ωB97M-V//ωB97X-D3(BJ) predicts that gaseous InMe3(NMe3) (name: trimethyl(trimethylamine)indium) has a weight of C-centered 2p orbitals in the vertical-ionization hole orbital of 76 %, a weight of In-centered 5p orbitals in the vertical-ionization hole orbital of 11 %, a weight of H-centered 1s orbitals in the vertical-ionization hole orbital of 5 %, a weight of C-centered 2s orbitals in the vertical-ionization hole orbital of 5 % and a √⟨r²⟩ of the orbital emptied upon vertical ionization of 2.1 Å.
ωB97M-V//ωB97X-D3(BJ) gives gaseous SiMe3(vinyl) (name: vinyltrimethylsilane) a weight of C-centered 2p orbitals in the vertical-ionization hole orbital of 93 % and a √⟨r²⟩ of the orbital emptied upon vertical ionization of 1.9 Å.
ωB97M-V//ωB97X-D3(BJ) predicts that gaseous 4-ClC6H4NH2 (name: 4-chloroaniline) has a weight of C-centered 2p orbitals in the vertical-ionization hole orbital of 63 %, a weight of N-centered 2p orbitals in the vertical-ionization hole orbital of 24 %, a weight of Cl-centered 3p orbitals in the vertical-ionization hole orbital of 10 % and a √⟨r²⟩ of the orbital emptied upon vertical ionization of 2.3 Å.
ωB97M-V//ωB97X-D3(BJ) predicts that gaseous Ge(allyl)2 (name: bis(allyl)germanium) has a weight of C-centered 2p orbitals in the vertical-ionization hole orbital of 47 %, a weight of Ge-centered 4p orbitals in the vertical-ionization hole orbital of 32 %, a weight of Ge-centered 4s orbitals in the vertical-ionization hole orbital of 13 %, a weight of H-centered 1s orbitals in the vertical-ionization hole orbital of 4 % and a √⟨r²⟩ of the orbital emptied upon vertical ionization of 2.2 Å.
ωB97M-V//ωB97X-D3(BJ) gives gaseous TiF4(C2H4) (name: (ethylene)tetrafluorotitanium) a weight of C-centered 2p orbitals in the vertical-ionization hole orbital of 88 %, a weight of F-centered 2p orbitals in the vertical-ionization hole orbital of 8 % and a √⟨r²⟩ of the orbital emptied upon vertical ionization of 1.5 Å.
ωB97M-V//ωB97X-D3(BJ) gives gaseous Co(EtCp)H (name: (ethylcyclopentadienyl)hydridocobalt) (remark: spin-contaminated) a weight of C-centered 2p orbitals in the vertical-ionization hole orbital of 76 %, a weight of Co-centered 3d orbitals in the vertical-ionization hole orbital of 9 %, a weight of Co-centered 4s orbitals in the vertical-ionization hole orbital of 6 %, a weight of H-centered 1s orbitals in the vertical-ionization hole orbital of 6 % and a √⟨r²⟩ of the orbital emptied upon vertical ionization of 2.0 Å.
ωB97M-V//ωB97X-D3(BJ) gives gaseous AlCpH2 (name: (cyclopentadienyl)dihydridoaluminium) a weight of C-centered 2p orbitals in the vertical-ionization hole orbital of 64 %, a weight of H-centered 1s orbitals in the vertical-ionization hole orbital of 31 % and a √⟨r²⟩ of the orbital emptied upon vertical ionization of 2.1 Å.
ωB97M-V//ωB97X-D3(BJ) predicts that gaseous GaMe3(C2H4) (name: (ethylene)trimethylgallium) has a weight of C-centered 2p orbitals in the vertical-ionization hole orbital of 75 %, a weight of Ga-centered 4p orbitals in the vertical-ionization hole orbital of 10 %, a weight of H-centered 1s orbitals in the vertical-ionization hole orbital of 7 %, a weight of C-centered 2s orbitals in the vertical-ionization hole orbital of 4 % and a √⟨r²⟩ of the orbital emptied upon vertical ionization of 1.9 Å.
ωB97M-V//ωB97X-D3(BJ) gives gaseous HfCp2(OH)2 (name: bis(cyclopentadienyl)dihydroxohafnium) a weight of C-centered 2p orbitals in the vertical-ionization hole orbital of 83 %, a weight of O-centered 2p orbitals in the vertical-ionization hole orbital of 8 %, a weight of Hf-centered 5d orbitals in the vertical-ionization hole orbital of 6 % and a √⟨r²⟩ of the orbital emptied upon vertical ionization of 2.6 Å.
ωB97M-V//ωB97X-D3(BJ) gives gaseous InMe2(iPr) (name: isopropyldimethylindium) a weight of C-centered 2p orbitals in the vertical-ionization hole orbital of 67 %, a weight of H-centered 1s orbitals in the vertical-ionization hole orbital of 14 %, a weight of In-centered 5p orbitals in the vertical-ionization hole orbital of 11 % and a √⟨r²⟩ of the orbital emptied upon vertical ionization of 2.1 Å.
ωB97M-V//ωB97X-D3(BJ) predicts that gaseous SiH3(vinyl) (name: vinylsilane) has a weight of C-centered 2p orbitals in the vertical-ionization hole orbital of 85 %, a weight of H-centered 1s orbitals in the vertical-ionization hole orbital of 11 % and a √⟨r²⟩ of the orbital emptied upon vertical ionization of 1.6 Å.
ωB97M-V//ωB97X-D3(BJ) predicts that gaseous GaF3(C2H4) (name: (ethylene)trifluorogallium) has a weight of C-centered 2p orbitals in the vertical-ionization hole orbital of 68 %, a weight of F-centered 2p orbitals in the vertical-ionization hole orbital of 27 % and a √⟨r²⟩ of the orbital emptied upon vertical ionization of 1.8 Å.
ωB97M-V//ωB97X-D3(BJ) gives gaseous Pt(MeCp)Me3 (name: trimethyl(methylcyclopentadienyl)platinum) a weight of C-centered 2p orbitals in the vertical-ionization hole orbital of 70 %, a weight of Pt-centered 5d orbitals in the vertical-ionization hole orbital of 22 %, a weight of H-centered 1s orbitals in the vertical-ionization hole orbital of 5 % and a √⟨r²⟩ of the orbital emptied upon vertical ionization of 2.1 Å.
ωB97M-V//ωB97X-D3(BJ) predicts that gaseous HfCp2H2 (name: bis(cyclopentadienyl)dihydridohafnium) has a weight of C-centered 2p orbitals in the vertical-ionization hole orbital of 44 %, a weight of Hf-centered 5d orbitals in the vertical-ionization hole orbital of 31 %, a weight of H-centered 1s orbitals in the vertical-ionization hole orbital of 23 % and a √⟨r²⟩ of the orbital emptied upon vertical ionization of 2.2 Å.
ωB97M-V//ωB97X-D3(BJ) predicts that gaseous Si(allyl)F3 (name: (allyl)trifluorosilane) has a weight of C-centered 2p orbitals in the vertical-ionization hole orbital of 89 % and a √⟨r²⟩ of the orbital emptied upon vertical ionization of 1.6 Å.
ωB97M-V//ωB97X-D3(BJ) predicts that gaseous BMe3 (name: trimethylborane) has a weight of C-centered 2p orbitals in the vertical-ionization hole orbital of 64 %, a weight of H-centered 1s orbitals in the vertical-ionization hole orbital of 16 %, a weight of B-centered 2p orbitals in the vertical-ionization hole orbital of 16 % and a √⟨r²⟩ of the orbital emptied upon vertical ionization of 1.8 Å.
ωB97M-V//ωB97X-D3(BJ) gives gaseous In(allyl)2 (name: bis(allyl)indium) a weight of C-centered 2p orbitals in the vertical-ionization hole orbital of 39 %, a weight of In-centered 5p orbitals in the vertical-ionization hole orbital of 31 %, a weight of In-centered 5s orbitals in the vertical-ionization hole orbital of 21 %, a weight of the vertical-ionisation hole orbital outside the span of the occupied free-atom shells of 5 % and a √⟨r²⟩ of the orbital emptied upon vertical ionization of 2.4 Å.
ωB97M-V//ωB97X-D3(BJ) gives gaseous GaEt2Cl (name: chlorodiethylgallium) a weight of C-centered 2p orbitals in the vertical-ionization hole orbital of 66 %, a weight of H-centered 1s orbitals in the vertical-ionization hole orbital of 11 %, a weight of Cl-centered 3p orbitals in the vertical-ionization hole orbital of 10 %, a weight of Ga-centered 4p orbitals in the vertical-ionization hole orbital of 8 % and a √⟨r²⟩ of the orbital emptied upon vertical ionization of 2.3 Å.
ωB97M-V//ωB97X-D3(BJ) predicts that gaseous C2HF (name: fluoroacetylene) has a weight of C-centered 2p orbitals in the vertical-ionization hole orbital of 82 %, a weight of F-centered 2p orbitals in the vertical-ionization hole orbital of 12 %, a weight of the vertical-ionisation hole orbital outside the span of the occupied free-atom shells of 6 % and a √⟨r²⟩ of the orbital emptied upon vertical ionization of 1.2 Å.
ωB97M-V//ωB97X-D3(BJ) predicts that gaseous TaF5(py) (name: pentafluoro(pyridine)tantalum) has a weight of C-centered 2p orbitals in the vertical-ionization hole orbital of 97 % and a √⟨r²⟩ of the orbital emptied upon vertical ionization of 1.7 Å.
ωB97M-V//ωB97X-D3(BJ) predicts that gaseous Rh(MeCp)(C2H4)2 (name: bis(ethylene)(methylcyclopentadienyl)rhodium) has a weight of C-centered 2p orbitals in the vertical-ionization hole orbital of 73 %, a weight of Rh-centered 4d orbitals in the vertical-ionization hole orbital of 22 % and a √⟨r²⟩ of the orbital emptied upon vertical ionization of 2.1 Å.
ωB97M-V//ωB97X-D3(BJ) predicts that gaseous GaMe2(OSiMe3) (name: dimethyl(trimethylsiloxo)gallium) has a weight of C-centered 2p orbitals in the vertical-ionization hole orbital of 50 %, a weight of O-centered 2p orbitals in the vertical-ionization hole orbital of 35 %, a weight of C-centered 2s orbitals in the vertical-ionization hole orbital of 4 % and a √⟨r²⟩ of the orbital emptied upon vertical ionization of 2.4 Å.
ωB97M-V//ωB97X-D3(BJ) predicts that gaseous GeMe3(iPr) (name: isopropyltrimethylgermane) has a weight of C-centered 2p orbitals in the vertical-ionization hole orbital of 61 %, a weight of Ge-centered 4p orbitals in the vertical-ionization hole orbital of 18 %, a weight of H-centered 1s orbitals in the vertical-ionization hole orbital of 18 % and a √⟨r²⟩ of the orbital emptied upon vertical ionization of 2.0 Å.
ωB97M-V//ωB97X-D3(BJ) gives gaseous BMe3(OH2) (name: aquatrimethylboron) a weight of C-centered 2p orbitals in the vertical-ionization hole orbital of 63 %, a weight of B-centered 2p orbitals in the vertical-ionization hole orbital of 15 %, a weight of H-centered 1s orbitals in the vertical-ionization hole orbital of 14 % and a √⟨r²⟩ of the orbital emptied upon vertical ionization of 1.8 Å.